DFT results

Co at the Σ3 (111)[1-10] symmetric tilt grain boundary in fcc Rh, one solute atom per 0.75 nm² / RPBE (remark: the same calculation in r2SCAN missed its lab check) / segregation energy from a substitutional site in bulk Rh (negative if bound) (most stable site): -0.07 eV
amorphous indium gallium zinc oxide with an atomic ratio of In:Ga:Zn = 1:3:2, O atom (bonded to 2 Ga and 1 Zn; 3.81 Å from the defect) at interstitial H (charge +1; as a hydroxyl; nearest metals Zn at 2.4 Å, In at 2.5 Å, In at 2.8 Å, Ga at 2.9 Å and Zn at 2.9 Å) / r2SCAN (remark: not checked against measurements; a learned potential made the glass; without the cell's charged background, about 0.2 eV higher per unit of positive charge; with the core hole its sign may differ) / initial-state O 1s binding-energy shift (relative to its element's mean in the defect-free film): 0.20 eV / initial-state O 1s binding-energy shift (relative to the same atom without the defect): 0.06 eV
an extra Li atom in amorphous SiOₓ with x = 1.75, charge +1, mean over cells / r2SCAN (remark: the glass is a bond-switching model) / net spin moment (at the start of migration): 0 μB / distance from Li to its nearest atom (at the start of migration): 1.96 Å / strain energy of the glass (at the start of migration): 0.50 eV
w-GaN:Y with Y at 16.7% of cation sites, (0001) layer biaxially strained by -2%, one Ga40Y8N48 quasirandom cell, no configurational averaging / LDA (remark: the same calculation in r2SCAN+rVV10 missed its lab check) / optical permittivity perpendicular to c: 6.03 / optical permittivity along c: 6.25